At the r²SCAN level, Ni2PdSe2 (space group I4/mmm) shows an energy of formation of -0.28 eV per atom.

According to HSE06, rhombohedral AgZn₇Ni₈O₁₆ (space group #166) (remark: the magnetic order is undecided) has a net moment of 0.09 μB per atom.